formula  space group  theory  remark  enthalpy of formation [eV/atom]
NiCoHf<sub>3</sub>Si<sub>3</sub>  Amm2  DFT (PBE)  -  -0.86
MnFeP2  Cm  AM05  doubtful: it includes the strain energy of another functional's geometry  -0.74